Within r2SCAN meta-GGA, a (010)-oriented Na3MgHP2O8 surface (No. 2) (terminated by half a layer of NaMg, with 2 O beneath) is found to have an occupied surface-state energy relative to the VBM of 0.27 eV and a tensile surface stress τ averaged over in-plane directions of -0.9 N/m.
Within r2SCAN meta-GGA, the (10-2) surface of SrMgP3O2N5 (P21/c) (ending in PN over O) is found to have an occupied surface-state energy relative to the VBM of 0.56 eV, an unoccupied surface-state depth (Ec − Ess) of 1.26 eV and a tensile surface stress τ averaged over in-plane directions of 1.5 N/m.
Within r2SCAN meta-GGA, a (111)-oriented LaYO3 surface (No. 73) (terminated by 2 O, with O beneath) is found to have an occupied surface-state energy relative to the VBM of 0.43 eV, an unoccupied surface-state depth (Ec − Ess) of 0.48 eV and a tensile surface stress τ averaged over in-plane directions of 0.7 N/m.
a (100)-oriented Ba2Y3Si2O8F5 surface (No. 32) (F-terminated, with O beneath) was studied in r2SCAN meta-GGA, where its occupied surface-state energy relative to the VBM equals 1.11 eV, its unoccupied surface-state depth (Ec − Ess) equals 0.28 eV and its tensile surface stress τ averaged over in-plane directions equals 1.2 N/m.